Li2SiSe3 (space group Cmc21) by r2SCAN -> energy separation between the two highest valence bands 0.00 eV
LuBiO3 (space group R-3) by r2SCAN -> energy separation between the two highest valence bands 0.05 eV